formula & case & theory & remark & result \\
\hline
OH-terminated amorphous SiO$_{2}$ (4.1 OH nm⁻²) & band of the bend of OH bonded to Si (mixed with the Si-O stretch of OH bonded to Si; the lower in wavenumber of 2 such; one mode per cell) at the reacting site after the step O-H* + SiMe3(NMe2) → O-SiMe2(NMe2)* + CH4, simulation cell of 1.5 nm² & rev-vdW-DF2 & not checked against measurements; one small patch, and a learned potential made the glass; the product may have lower forms & IR band intensity per simulation cell (electric field along the surface normal) 8.2 km/mol \\
hydroxyl-terminated α-Al$_{2}$O$_{3}$(0001) (15.3 μ-OH/nm²) & band of the O-H stretch of weakly hydrogen-bonded OH bonded to two Al (one mode per cell) at the reacting site after the step O-SiMe3* + TiCl4 → O-TiCl3* + SiMe3Cl (earlier: SiMe3(NMe2) binds at O-H and loses NMe2 as HNMe2), simulation cell of 1.4 nm² & DFT-PBEsol & not checked against measurements; the product may have lower forms; rough, from few k-points & in-plane IR intensity per cell (x + y) 370 km/mol \\
β-Si$_{3}$N$_{4}$(0001) with surface densities of 6.0 nm⁻² for OH and 6.0 nm⁻² for NH & band of the antisymmetric C-H stretch of CH3 bonded to Si (6 modes per cell) at the reacting site after the step O-H* + SiMe3(NMe2) → O-SiMe3* + HNMe2, simulation cell of 1.5 nm² & DFT-PBEsol & not checked against measurements; the product may have lower forms; rough, from few k-points & in-plane IR intensity per cell (x + y) 5.2 km/mol \\
Si(110) covered with hydrogen except at the reacting site & band of the Si-H stretch of SiH bonded to three Si (the lower in wavenumber of 2 such; one mode per cell) at the reacting site after the step GaCl3(g) → GaCl2* + Cl* (at two bonded surface atoms (bare Si and bare Si)), simulation cell of 1.3 nm² & r2SCAN+rVV10 & not checked against measurements; the product may have lower forms & IR band intensity per simulation cell (electric field along the surface normal) 6.4 km/mol \\
clean (0001) surface of ruthenium & band of the symmetric C-H stretch of CH3 bonded to three Ru (3 modes per cell) at the reacting site after the step AlMe2* → AlMe* + Me* (earlier: AlMe3 monomer dissociates at its bond to Me), simulation cell of 1.0 nm² & DFT-PBEsol & not checked against measurements; one Me had left the Al atom beforehand, which the equation doesn't show; the product may have lower forms & IR band intensity per simulation cell (electric field along the surface normal) 0.8 km/mol \\
Ir(111) with 0.25 ML of O in fcc hollows, (2×2) & band of the skeletal bend at C bonded to three C and Ru (mixed with the Ru-C stretch of CH bonded to two C and Ru; the 4th highest in wavenumber of 4 such; one mode per cell) at the reacting site after the step Ru(EtCp)2 → C14H17Ru* + H* (Ru(EtCp)2 dissociates at a C-H bond of an ethyl's CH3), simulation cell of 1.0 nm² & DFT-PBEsol & not checked against measurements; the product may have lower forms & IR band intensity per simulation cell (electric field along the surface normal) 0.1 km/mol \\
amorphous HfO2 with 6.7 OH per nm² & band of the bend of OH bonded to two Hf (the 3rd highest in wavenumber of 5 such; one mode per cell) at the reacting site before the step O-HfCl3* + H2O → O-HfCl2(OH)* + HCl (earlier: HfCl4 binds at O-H and loses Cl as HCl), 1.2 nm² cell & rev-vdW-DF2 & not checked against measurements; one small patch, and a learned potential made the glass & IR band intensity per simulation cell (electric field along the surface normal) 46 km/mol \\
clean (110) surface of molybdenum & band of the umbrella of CH3 bonded to C (mixed with the antisymmetric deformation of CH3 bonded to C; the lower in wavenumber of 2 such; one mode per cell) at the reacting site before the step Et* + H* → C2H6 (earlier: C2H6 dissociates at a bond to H), simulation cell of 1.1 nm² & DFT-PBEsol & not checked against measurements & IR band intensity per simulation cell (electric field along the surface normal) 5.9 km/mol \\
amorphous InGaZnO4 with 6.9 OH per nm² & band of the symmetric Si-O stretch of O bonded to Ga and Si (mixed with the bend of OH bonded to Ga and In; Ga-O stretch of O bonded to Ga and Si; one mode per cell) at the reacting site after the step O-H* + O-SiH3* → (O)2SiH2* + H2 (earlier: SiH3(NiPr2) binds at O-H and loses NiPr2 as HNiPr2), 1.2 nm² cell & DFT-PBEsol & not checked against measurements; one small patch, and a learned potential made the glass; the product may have lower forms; rough, from few k-points & in-plane IR intensity per cell (x + y) 280 km/mol \\